DFT results

We ran PBE on trigonal Si2GeSn (P3m1) (+2% biaxial strain in the (0001) plane) and found that its ΔE vs. the undeformed cell is 8.732 meV/atom and its average in-plane stress (σxx + σyy)/2 (tensile > 0) is 2.789 GPa.
We ran r²SCAN on rhombohedral Li2Mn3GaO8 (R-3m) (at 12 GPa) and found that its N(E) within ~0.4 eV of EF is 0.172 states/eV per atom, its spin polarisation of the electronic states near the Fermi level is -92.08 % and its max. atomic spin moment ms is 2.528 μ_B.
We ran PBEsol on monoclinic Ge2SiN4 (Cc) (+3.38% shear strain between [010] and [001]) and found that its CBM effective mass is 0.30 m₀.
We ran PBEsol on orthorhombic iridium ditelluride (IrTe2) (Pnnm) and found that its formation energy per atom is -0.22 eV/atom.
We ran PBE on 19H-silicon carbide (P3m1) and found that its theoretical electronic band gap is 1.96 eV. As measured, SiC (2H, P63mc) has a band gap of 3.35 eV (indirect).
When tetragonal NbRuCoAl (P4mm) (-2.4% biaxial strain in the (001) plane) is calculated with PBEsol, the mean atomic volume is 13.3 Å3/atom.
We ran MACE-MPA-0 (machine-learned potential) on spinel ZnGa2O4 (Fd-3m) (+3% uniaxial strain along [111]) and found that its mean atomic volume is 11.0 Å3/atom.
When Cu2CdSnS4 (P-3m1) (at 5 GPa) is calculated with PBEsol (remark: doubtful), the Fermi-level density of states is 0.549 states/eV per atom.
We ran vdW-DF2 on Ga2Se2Te (R3m) and found that its N(E) within ~0.2 eV of EF is 0.304 states/eV per atom.
We ran PBE on tetragonal Ca3Hg2 (P4/mbm) (+0.75% biaxial strain in the (110) plane) and found that its (110) out-of-plane strain is -0.718 %.
When tetragonal Mn2CuAgIn8 (P422) is calculated with MACE-MPA-0 (machine-learned potential), the lowest zone-centre optic mode frequency (negative when imaginary) is 40.87 1/cm.
When SrZrO3 (Pnma) (+0.75% uniaxial strain along [010]) is calculated with PBEsol, the theoretical direct gap Eg,dir is 3.772 eV.